Task: estimate the PBEsol result for a sheet of InBCO.
Answer: frequency of the lowest Γ-point optical mode (negative values denote imaginary frequencies) 78.07 cm^-1

Task: estimate the MACE-MPA-0 (machine-learned potential) result for LaScSi₂O₇ (C2, No. 5).
Answer: frequency of the lowest Γ-point optical mode (negative values denote imaginary frequencies) 79.08 cm^-1

Q: What does MACE-MPA-0 (machine-learned potential) give for Sr2HfTiO6 (Amm2)?
A: The frequency of the lowest Γ-point optical mode (negative values denote imaginary frequencies) is 69.57 cm^-1.

Q: What does PET-MAD-S 1.6 (machine-learned potential) give for HgZnTe2 (P-4m2)?
A: The frequency of the lowest Γ-point optical mode (negative values denote imaginary frequencies) is 36.22 cm^-1.

Task: estimate the PET-MAD-S 1.6 (machine-learned potential) result for Ge₉C (Cm, No. 8).
Answer: frequency of the lowest Γ-point optical mode (negative values denote imaginary frequencies) 74.51 cm^-1

Q: What does r²SCAN give for Ta2MoHg (Fm-3m) (at 8 GPa)?
A: The frequency of the lowest Γ-point optical mode (negative values denote imaginary frequencies) is 129.5 cm^-1.

Q: What does PBEsol give for Ti₂GeO₆ (C222, No. 21) (uniaxially strained by +1.2% along [100])?
A: The frequency of the lowest Γ-point optical mode (negative values denote imaginary frequencies) is -33.71 cm^-1, the average high-frequency dielectric constant is 3.235 and the static refractive index n(0) averaged over directions is 1.799.

Task: estimate the SevenNet-0 (machine-learned potential) result for Cs₂GeI₆ (Fm3̄m, No. 225) (uniaxially strained by -1.2% along [110]).
Answer: frequency of the lowest Γ-point optical mode (negative values denote imaginary frequencies) 16.33 cm^-1

Q: What does PBEsol give for B₂NP (R3m, No. 160)?
A: The frequency of the lowest Γ-point optical mode (negative values denote imaginary frequencies) is 289.5 cm^-1.

Q: What does PBEsol give for ZrSiC₂ (P3m1, No. 156) (-1% isotropic strain within the (0001) plane)?
A: The frequency of the lowest Γ-point optical mode (negative values denote imaginary frequencies) is -26.69 cm^-1.

Task: estimate the SevenNet-0 (machine-learned potential) result for EuYbMg4Bi4 (C2/m).
Answer: frequency of the lowest Γ-point optical mode (negative values denote imaginary frequencies) 23.84 cm^-1

Task: estimate the PBEsol result for Ti₂N₂O (Cmc2₁, No. 36).
Answer: frequency of the lowest Γ-point optical mode (negative values denote imaginary frequencies) 106.0 cm^-1

Q: What does PET-OMAD-S (machine-learned potential) give for AlSn₂N (P6₃/mmc, No. 194)?
A: The frequency of the lowest Γ-point optical mode (negative values denote imaginary frequencies) is 27.01 cm^-1.

Task: estimate the PBE result for SiGe2C (P-4m2) (+1.5% uniaxial strain along [100]).
Answer: frequency of the lowest Γ-point optical mode (negative values denote imaginary frequencies) 126.3 cm^-1

Q: What does MACE-MPA-0 (machine-learned potential) give for Sn₃Ge₆Si (R3m, No. 160)?
A: The frequency of the lowest Γ-point optical mode (negative values denote imaginary frequencies) is 35.02 cm^-1.

Q: What does PBEsol give for RhNiAl₂ (P4/mmm, No. 123) (-2.4% isotropic strain within the (001) plane)?
A: The frequency of the lowest Γ-point optical mode (negative values denote imaginary frequencies) is 154.0 cm^-1.

Q: What does SevenNet-0 (machine-learned potential) give for MnPtNi₆ (Fm3̄m, No. 225)?
A: The frequency of the lowest Γ-point optical mode (negative values denote imaginary frequencies) is 85.14 cm^-1.

Task: estimate the LDA result for Ga₂BAs₃ (Imm2, No. 44) (-1% isotropic strain within the (010) plane).
Answer: frequency of the lowest Γ-point optical mode (negative values denote imaginary frequencies) 78.40 cm^-1

Task: estimate the PBE result for potassium metaniobate (KNbO₃) (Amm2, No. 38) (+1.5% shear, axes [001] and [010]) (remark: doubtful).
Answer: frequency of the lowest Γ-point optical mode (negative values denote imaginary frequencies) 31.02 cm^-1

Task: estimate the MACE-MPA-0 (machine-learned potential) result for Mo₂Al₂CN₃ (P3m1, No. 156).
Answer: frequency of the lowest Γ-point optical mode (negative values denote imaginary frequencies) -34.05 cm^-1

Q: What does PET-OMAD-S (machine-learned potential) give for scandium(III) phosphate (ScPO₄) (I4̄, No. 82) (+2.4% isotropic strain within the (001) plane)?
A: The frequency of the lowest Γ-point optical mode (negative values denote imaginary frequencies) is 61.36 cm^-1.

Q: What does rev-vdW-DF2 give for SnSiS2Se2 (P2/m)?
A: The frequency of the lowest Γ-point optical mode (negative values denote imaginary frequencies) is 91.90 cm^-1.

Q: What does r²SCAN give for LiFeP (P4/nmm, No. 129) (+3% strain along [001], no Poisson relaxation)?
A: The frequency of the lowest Γ-point optical mode (negative values denote imaginary frequencies) is 237.5 cm^-1.

Q: What does LDA give for AlBNAs (P3m1, No. 156)?
A: The frequency of the lowest Γ-point optical mode (negative values denote imaginary frequencies) is -32.91 cm^-1.

Q: What does Tersoff (force field) give for SiGe (R3m) (+0.5% biaxial strain in the (0001) plane)?
A: The frequency of the lowest Γ-point optical mode (negative values denote imaginary frequencies) is 170.4 cm^-1.

Task: estimate the MACE-MPA-0 (machine-learned potential) result for Si5CGe4 (Imm2) (+1.5% biaxial strain in the (001) plane).
Answer: frequency of the lowest Γ-point optical mode (negative values denote imaginary frequencies) 73.18 cm^-1

Q: What does LDA give for ScCu2AlO4 (P-3m1)?
A: The frequency of the lowest Γ-point optical mode (negative values denote imaginary frequencies) is 59.83 cm^-1 and the average high-frequency dielectric constant is 5.902.

Q: What does PBE give for hafnium zirconate (HfZrO₄) (Cmmm, No. 65) (uniaxially strained by +1% along [001])?
A: The frequency of the lowest Γ-point optical mode (negative values denote imaginary frequencies) is 103.6 cm^-1, the average high-frequency dielectric constant is 4.884 and the static refractive index n(0) averaged over directions is 2.210.

Q: What does PET-MAD-S 1.6 (machine-learned potential) give for Ga₂S₂Se (Imm2, No. 44) (-1.2% isotropic strain within the (100) plane)?
A: The frequency of the lowest Γ-point optical mode (negative values denote imaginary frequencies) is 57.48 cm^-1.

Q: What does MACE-MPA-0 (machine-learned potential) give for Ge₃Si₃N₈ (C2, No. 5)?
A: The frequency of the lowest Γ-point optical mode (negative values denote imaginary frequencies) is 173.7 cm^-1.

Q: What does SevenNet-0 (machine-learned potential) give for CSi₉ (I4̄, No. 82)?
A: The frequency of the lowest Γ-point optical mode (negative values denote imaginary frequencies) is 159.4 cm^-1.

Task: estimate the PET-OMAD-S (machine-learned potential) result for a sheet of Al2SeS (on the lattice of Ga2SeS).
Answer: frequency of the lowest Γ-point optical mode (negative values denote imaginary frequencies) 54.83 cm^-1